Calculated properties

compound	space group	system	functional	remark	substitution energy [eV]
wurtzite ZnS	P63mc	Se substituting for S, 1 in 18	GGA-PBEsol	doubtful: it includes the strain energy of another functional's geometry	0.37
BaCaCl2F2	P4mm	oxygen atom occupying a fluorine lattice site, 1 out of 8	SevenNet-0 (machine-learned potential)	-	3.56
GeSi11	P1	boron atom occupying a silicon lattice site (site 4 of 6), 1 out of 33	GGA-PBE	-	0.75
W3Se5S	-	Sb substituting for Se (site 2 of 3) in a sheet, 1 in 20	GGA-PBEsol	doubtful	2.19
AlB2N3	I-4m2	cadmium atom occupying an aluminum lattice site, 1 out of 5	MACE-MPA-0 (machine-learned potential)	-	5.71
tetragonal scheelite BiO4V	-	hafnium atom occupying a bismuth lattice site, 1 out of 4	r2SCAN+rVV10	-	-5.59
Au4PbBi	I-4m2	Sb substituting for Bi, under -0.8% of biaxial strain in the (001) plane, 1 in 4	LDA	doubtful: it includes the strain energy of another functional's geometry	0.31
Si4TaTi	C2	scandium atom occupying a titanium lattice site, 1 out of 5	r2SCAN+SOC	doubtful: it includes the strain energy of another functional's geometry	-0.03
Bi5Sb3	R3m	As substituting for Sb, 1 in 12	PET-OMAD-S (machine-learned potential)	-	0.08
AlN2Sc	P3m1	oxygen atom occupying a nitrogen lattice site (site 2 of 6), 1 out of 18	MACE-MPA-0 (machine-learned potential)	-	-3.64
BiNaO6Ti2	R3	indium atom occupying a titanium lattice site (3-fold site), 1 out of 8	r²SCAN	-	6.67
Al2As2GaP	P3m1	germanium atom occupying an arsenic lattice site (next to 4 Al), 1 out of 8	PET-MAD-S 1.6+D3(BJ) (machine-learned potential)	-	2.09
Ga4S3Se	P3m1	bromine atom occupying a selenium lattice site, biaxial ε∥ = -2.4% on (0001), doping level 1/4	PBE+D3(BJ)	doubtful	0.78
WMoSSe3	Cm	P substituting for S (next to 1 Mo and 2 W), 1 in 4	PBE+D3(BJ)	-	1.66
P2Zr	Pnma	hafnium atom occupying a zirconium lattice site, 1 out of 8	TPSS	doubtful: it includes the strain energy of another functional's geometry	0.20
beta-InSe	P63/mmc	arsenic atom occupying a selenium lattice site, 1 out of 16	PBE+D3(BJ)	-	1.56
Al2Si2Sr	P-3m1	barium atom occupying a strontium lattice site, 1 out of 6	GGA-PBE	-	0.22
Ge3Si	Cm	In substituting for Ge (site 9 of 9), 1 in 27	PET-MAD-S 1.6 (machine-learned potential)	-	0.47
As2Bi2Sb2Se2Te7	-	bromine atom occupying a selenium lattice site (6-fold site) in a sheet, 1 out of 4	PET-OMat-S (machine-learned potential)	-	-0.46
Ti3NbSi8	Cm	Mn substituting for Ti (site 1 of 2), 1 in 6	GGA-PBE	-	1.87
MoSi6W2	Fmmm	zirconium atom occupying a tungsten lattice site, 1 out of 6	PET-OMat-S (machine-learned potential)	-	0.29
CoNi3O4	Cmmm	Fe substituting for Co, 1 in 4	GGA-PBE	-	-0.84
InLa2Li4Tl	R-3m	zinc atom occupying a thallium lattice site, 1 out of 4	GGA-PBEsol	-	1.44
Mg2Zn3Te5	R3m	Cl substituting for Te (site 4 of 5), 1 in 20	r²SCAN	doubtful: it includes the strain energy of another functional's geometry	0.60